| formula | method | remark | result |
|---|---|---|---|
| bismuth in silver at +1.5 GPa and 480 °C | LDA | positive pressure is hydrostatic tension | exchange barrier E<sub>ex</sub> 0.399 eV; solute-induced relaxation volume 12.0 Å3; hopping attempt frequency 2.00 THz; log₁₀ solute diffusivity (cm²/s) -11.41 |
| thallium in copper at +0.4 GPa and 205 °C | LDA | positive pressure is hydrostatic tension | exchange barrier E<sub>ex</sub> 0.315 eV; solute-induced relaxation volume 11.8 Å3; hopping attempt frequency 2.20 THz; log₁₀ solute diffusivity (cm²/s) -20.13 |
| lead in silver at −0.5 GPa and 415 °C | DFT (PBEsol) | positive pressure is hydrostatic tension | exchange barrier E<sub>ex</sub> 0.331 eV; hopping attempt frequency 1.63 THz |